## Li2TlHgF8 (I-4m2)
r2SCAN results
formation energy from the elements: -2.12 eV atom⁻¹

## MgZr2Ru5Si2 (P4/mbm)
r2SCAN results
formation energy from the elements: -0.63 eV atom⁻¹

## Ta3Mn8Zn (P3m1)
r2SCAN results
formation energy from the elements: -0.02 eV atom⁻¹

## AgZnPS4 (I-4)
r2SCAN results
formation energy from the elements: -0.47 eV atom⁻¹